DFT results

sodium mercury phosphide (NaHgP) (#194) by r2SCAN => energy difference (half-Heusler minus reference structure) 51 meV atom⁻¹
NaSrP (P4/nmm), type: half-Heusler by BEEF-vdW => energy difference (half-Heusler minus reference structure) -19 meV atom⁻¹
sodium calcium phosphide (NaCaP) (#129) by r2SCAN => energy difference (half-Heusler minus reference structure) -37 meV atom⁻¹
AcPtPb intermetallic (#194) by r2SCAN => energy difference (half-Heusler minus reference structure) 5 meV atom⁻¹
sodium radium phosphide (NaRaP) (#189) by r2SCAN => energy difference (half-Heusler minus reference structure) 56 meV atom⁻¹